C12H14N8S2 (C2/c, no. 15) by r2SCAN+rVV10 -> mean Bader basin volume (C) 9.5 Å³, mean Bader basin volume (H) 6.2 Å³, mean Bader basin volume (N) 13.2 Å³, mean Bader basin volume (S) 24.3 Å³
BiAuAg2 (Cmcm, no. 63) by r2SCAN -> mean Bader basin volume (Ag) 18.9 Å³, mean Bader basin volume (Au) 21.3 Å³, mean Bader basin volume (Bi) 25.1 Å³
C10H12ClNO3 (P21, no. 4) by r2SCAN+rVV10 -> mean Bader basin volume (C) 8.5 Å³, mean Bader basin volume (H) 5.7 Å³, mean Bader basin volume (O) 15.4 Å³, mean Bader basin volume (N) 13.5 Å³, mean Bader basin volume (Cl) 29.8 Å³
Rb8CmO6 (P-1, no. 2) by r2SCAN+rVV10 -> mean Bader basin volume (Rb) 25.3 Å³, mean Bader basin volume (Cm) 17.0 Å³, mean Bader basin volume (O) 18.2 Å³
Sn4CuNi3Y2 (P-4m2, no. 115) by r2SCAN -> mean Bader basin volume (Y) 16.8 Å³, mean Bader basin volume (Ni) 17.0 Å³, mean Bader basin volume (Cu) 16.1 Å³, mean Bader basin volume (Sn) 23.1 Å³
In13Mg3 (P4/mmm, no. 123) by r2SCAN -> mean Bader basin volume (Mg) 8.6 Å³, mean Bader basin volume (In) 28.5 Å³
Ru6V7B8 (P6/m, no. 175) by r2SCAN -> mean Bader basin volume (V) 8.5 Å³, mean Bader basin volume (Ru) 15.0 Å³, mean Bader basin volume (B) 8.0 Å³
Ga2Sr2Ge3 (Cmcm, no. 63) by r2SCAN -> mean Bader basin volume (Sr) 19.8 Å³, mean Bader basin volume (Ga) 21.2 Å³, mean Bader basin volume (Ge) 28.2 Å³